DFT results

We ran HSE06 hybrid DFT on B₂PAs (Pmc2₁, orthorhombic) (ε_biax = +2.4% in the (001) plane, all other strains zero) and found that its frequency of the lowest Γ-point optical mode (negative values denote imaginary frequencies) is 146.1 1/cm.
We ran HSE06 hybrid DFT on TaCo2Ga (Fm-3m) and found that its frequency of the lowest Γ-point optical mode (negative values denote imaginary frequencies) is 178.5 1/cm.
When tetradymite (Bi₂Te₂S) (R3̄m, rhombohedral) ([112̄0] axis strained uniaxially by -2%) is calculated with DFT-LDA, the frequency of the lowest Γ-point optical mode (negative values denote imaginary frequencies) is 43.46 1/cm.
When scheelite-type ScVO4 (I41/a) is calculated with vdW-DF3-opt1, the frequency of the lowest Γ-point optical mode (negative values denote imaginary frequencies) is 176.1 1/cm.
We ran DFT (PBEsol) on Hf₃TiC₂N₂ (Cmmm, orthorhombic) and found that its frequency of the lowest Γ-point optical mode (negative values denote imaginary frequencies) is 97.79 1/cm, its EPC constant λ is 0.482 and its electronic mean free path ℓ at 300 K is 7.693 nm.
We ran r2SCAN meta-GGA on Tl₂ZrF₆ (P3̄m1, trigonal) (biaxial ε∥ = +1%, (0001) plane) and found that its frequency of the lowest Γ-point optical mode (negative values denote imaginary frequencies) is 21.16 1/cm, its orientationally averaged electronic relative permittivity εr,∞ is 2.890, its direction-averaged n(0) is 1.700 and its birefringence (ne − no) is -0.037.
We ran DFT (PBEsol) on SrSi2 (R-3m) and found that its frequency of the lowest Γ-point optical mode (negative values denote imaginary frequencies) is 93.58 1/cm, its 300 K lattice-scattering resistivity in the basal plane is 24.04 micro-ohm cm, its e-ph resistivity at 300 K (I ∥ c) is 32.95 micro-ohm cm, its EPC constant λ is 0.205 and its electronic mean free path ℓ at 300 K is 16.09 nm.
We ran PET-OMat-S (machine-learned potential) on MgO (P6₃mc, hexagonal) (same cell size and shape as ZnO) and found that its frequency of the lowest Γ-point optical mode (negative values denote imaginary frequencies) is 50.39 1/cm.
We ran MACE-MPA-0 (machine-learned potential) on Mg₂PdO₄ (Cmmm, orthorhombic) and found that its frequency of the lowest Γ-point optical mode (negative values denote imaginary frequencies) is 129.3 1/cm.
When SnBiSe3 (R-3) is calculated with r2SCAN+D3(BJ), the frequency of the lowest Γ-point optical mode (negative values denote imaginary frequencies) is 30.95 1/cm.
When ZrCuAl₅ (P4/mmm, tetragonal) is calculated with HISS, the frequency of the lowest Γ-point optical mode (negative values denote imaginary frequencies) is 140.4 1/cm.
When AlCrO₂Cl₂ (Pmm2, orthorhombic) is calculated with rVV10, the frequency of the lowest Γ-point optical mode (negative values denote imaginary frequencies) is 104.2 1/cm.
We ran PET-OMat-S (machine-learned potential) on Nb2ZnC (P63/mmc) (+2% biaxial strain in the (10-10) plane) and found that its frequency of the lowest Γ-point optical mode (negative values denote imaginary frequencies) is 52.63 1/cm.
We ran MACE-MPA-0 (machine-learned potential) on TiNiCuSi₂ (I4̄m2, tetragonal) and found that its frequency of the lowest Γ-point optical mode (negative values denote imaginary frequencies) is 138.8 1/cm.
We ran AM05 on CaVZnF6 (P312) and found that its frequency of the lowest Γ-point optical mode (negative values denote imaginary frequencies) is 102.5 1/cm.
We ran DFT (PBEsol) on In₂Al₂PSb₃ (R3m, rhombohedral) (same cell size and shape as In₂Ga₂PSb₃) and found that its frequency of the lowest Γ-point optical mode (negative values denote imaginary frequencies) is 29.95 1/cm.
When AgHS (Aem2, orthorhombic) (biaxial ε∥ = -0.75%, (100) plane) is calculated with DFT-LDA (remark: doubtful: it relaxed to a cell whose proportions differ from the given one's by over 8%), the frequency of the lowest Γ-point optical mode (negative values denote imaginary frequencies) is 52.96 1/cm.
We ran r2SCAN meta-GGA on Au₂ZnSnTe₄ (I4̄, tetragonal) and found that its frequency of the lowest Γ-point optical mode (negative values denote imaginary frequencies) is 19.11 1/cm.
When Ag2GeTe2S (Cmc21) (at 1 GPa) is calculated with DFT (PBEsol), the frequency of the lowest Γ-point optical mode (negative values denote imaginary frequencies) is 22.86 1/cm.
We ran PET-OMAD-S (machine-learned potential) on Nb2Ag (I4/mmm) and found that its frequency of the lowest Γ-point optical mode (negative values denote imaginary frequencies) is 109.3 1/cm.
When Na2TlBiI4Br2 (P1) is calculated with r2SCAN meta-GGA, the frequency of the lowest Γ-point optical mode (negative values denote imaginary frequencies) is 28.35 1/cm, the orientationally averaged electronic relative permittivity εr,∞ is 4.321 and the direction-averaged n(0) is 2.079.
When hexagonal-diamond Ge (shear strain of +4.5% between the [0001] and [112̄0] directions) is calculated with DFT (PBEsol), the frequency of the lowest Γ-point optical mode (negative values denote imaginary frequencies) is 49.75 1/cm.
We ran PET-MAD-S 1.6 (machine-learned potential) on LaAgSi (I4₁md, tetragonal) and found that its frequency of the lowest Γ-point optical mode (negative values denote imaginary frequencies) is 70.85 1/cm.
We ran SevenNet-l3i5 (machine-learned potential) on TaPd (P4/mmm, tetragonal) and found that its frequency of the lowest Γ-point optical mode (negative values denote imaginary frequencies) is 106.4 1/cm.
When InGa₅Te₃Se₃ (Cm, monoclinic) is calculated with PET-OMAD-S+D3(BJ) (machine-learned potential), the frequency of the lowest Γ-point optical mode (negative values denote imaginary frequencies) is 35.25 1/cm.
We ran DFT (PBEsol) on BiNbO4 (C2/c) (-1% biaxial strain in the (001) plane) and found that its frequency of the lowest Γ-point optical mode (negative values denote imaginary frequencies) is 80.81 1/cm.
We ran WC on TiMnCoGe (F4̄3m, cubic) and found that its frequency of the lowest Γ-point optical mode (negative values denote imaginary frequencies) is 234.5 1/cm.
When CsScSSe (R3m, rhombohedral) is calculated with PET-OMAD-S (machine-learned potential), the frequency of the lowest Γ-point optical mode (negative values denote imaginary frequencies) is 64.64 1/cm, the orientation-averaged phonon thermal conductivity at 300 K is 3.036 W/m-K, the κph(300 K) perpendicular to the c axis is 3.336 W/m-K, the lattice thermal conductivity κL along c at 300 K is 2.436 W/m-K and the κl,avg (300 K, no isotope scattering) is 3.061 W/m-K.
We ran DFT (PBEsol) on BaLaAu2Zn2 (P-3m1) and found that its frequency of the lowest Γ-point optical mode (negative values denote imaginary frequencies) is 57.26 1/cm, its 300 K lattice-scattering resistivity in the basal plane is 21.72 micro-ohm cm, its e-ph resistivity at 300 K (I ∥ c) is 67.28 micro-ohm cm, its EPC constant λ is 0.411 and its electronic mean free path ℓ at 300 K is 6.447 nm.
When NaHClBr (Cm, monoclinic) is calculated with AM05, the frequency of the lowest Γ-point optical mode (negative values denote imaginary frequencies) is 64.82 1/cm, the orientationally averaged electronic relative permittivity εr,∞ is 2.449 and the direction-averaged n(0) is 1.565.
When ordered Ga₀.₇₅Al₀.₂₅N (I4̄2m, tetragonal) ([001] axis strained uniaxially by -3%) is calculated with r2SCAN meta-GGA, the frequency of the lowest Γ-point optical mode (negative values denote imaginary frequencies) is 215.1 1/cm.
When Co₄PtAl₅ (P4/mmm, tetragonal) (shear strain of +1.12% between the [110] and [001] directions) is calculated with MACE-MPA-0 (machine-learned potential), the frequency of the lowest Γ-point optical mode (negative values denote imaginary frequencies) is 66.99 1/cm.